{"compound": "CsPbCl3", "space_group": "I4/mcm", "method": "DFT (PBEsol)", "calculated minimum vertical band gap [eV]": 2.073}
{"compound": "GaAl2PAs2", "space_group": "P3m1", "method": "DFT (PBEsol)", "conduction-band effective mass [m_e]": 0.33}
{"compound": "Sr4AuGa", "space_group": "P4/mmm", "method": "r2SCAN meta-GGA", "formation energy per atom [eV atom⁻¹]": -0.42}
{"compound": "CaSbAsO₆", "space_group": "P312", "method": "PET-OMAD-S+D3(BJ) (machine-learned potential)", "average volume per atom [Å³/atom]": 12.3}
{"compound": "HgZn₃Se₂Te₂", "space_group": "Pm", "method": "Stillinger-Weber (force field)", "remark": "without LO-TO splitting", "highest Γ-point phonon frequency [1/cm]": 303}
{"compound": "RuCuAl", "space_group": "Cmcm", "method": "HSE06 hybrid DFT", "average volume per atom [Å³/atom]": 13.1}
{"compound": "BeCd₃Se₄", "space_group": "R3m", "method": "HSE06 hybrid DFT", "calculated VBM–CBM gap [eV]": 1.78}
{"compound": "Zn2SiO4", "space_group": "I-42m", "system": "-0.5% uniaxial strain along [001]", "method": "PBEsol on HSE06 bands + SOC", "electron mobility averaged over all directions at 300 K [cm² V⁻¹ s⁻¹]": 91.01, "longitudinal electron mobility (parallel to stress, 300 K) [cm² V⁻¹ s⁻¹]": 91.88, "mean transverse electron mobility (⊥ to the loading axis, 300 K) [cm² V⁻¹ s⁻¹]": 90.58}